First-principles data

Formula & Symmetry & Case & Theory & Strain normal to the (0001) plane [%] \\
\hline
α-quartz GeO2 & - & (0001)-plane biaxial strain: +2.4% & LDA & -1.053 \\
Ta4VC5 & R-3m & (0001)-plane biaxial strain: +1% & PBE & -0.761 \\
Mn2P2S3Se3 & R3 & +1% biaxial strain in the (0001) plane & rev-vdW-DF2 & -0.553 \\
InGa4P2Sb3 & R3m & (0001)-plane biaxial strain: -0.75% & PBEsol & 0.371 \\
RuNi & R-3m & (0001)-plane biaxial strain: -0.75% & PBE & 0.444 \\
Ga6AsN5 & P31m & (0001)-plane biaxial strain: +2.4% & PBEsol & -1.168 \\
TiS2 & P-3m1 & (0001)-plane biaxial strain: +0.5% & PBE+D3(BJ) & -0.199 \\
ZrNbN2 & P-6m2 & (0001)-plane biaxial strain: -1% & PBEsol & 0.531 \\
In4Ga3P2As5 & R3m & (0001)-plane biaxial strain: +2.4% & PBE & -1.191 \\
MoReS2Se2 & P-6m2 & (0001)-plane biaxial strain: +1.6% & PBE+D3(BJ) & -1.398 \\
Ti4Al2CN & P-3m1 & (0001)-plane biaxial strain: +1.5% & PBE & -0.921 \\
BiRu2AsO6 & R3 & (0001)-plane biaxial strain: +1% & PBEsol & -1.059 \\
WMoN2 & P3m1 & -1.2% biaxial strain in the (0001) plane & PBE & 0.851 \\
WMo3S8 & P-6m2 & (0001)-plane biaxial strain: -2.4% & rVV10 & 1.145 \\
HfTa2Nb2C5 & R-3m & (0001)-plane biaxial strain: -3% & PBE & 2.116 \\
Zr3Si3N8 & R3 & (0001)-plane biaxial strain: +2.4% & r2SCAN & -1.328 \\
In6WO12 & R-3 & (0001)-plane biaxial strain: +3% & PBEsol & -2.447 \\
Au5Sn & R32 & -2.25% biaxial strain in the (0001) plane & PBE & 2.690 \\
Cd2BiTaO6 & R-3 & (0001)-plane biaxial strain: -2% & PBE & 2.163 \\
CuPt-ordered InGaSb2 & - & (0001)-plane biaxial strain: -1.5% & PBE & 0.767 \\
InGaSSe & P-6m2 & (0001)-plane biaxial strain: +2% & PBE+D3(BJ) & -1.337 \\
Cs2Tl2I3Cl3 & R3m & (0001)-plane biaxial strain: -0.5% & PBEsol & 0.619 \\
4H-SiC & - & (0001)-plane biaxial strain: +2.4% & PBE & -0.427 \\
Bi2FeAlO6 & R-3 & (0001)-plane biaxial strain: +1% & PBE & -0.460 \\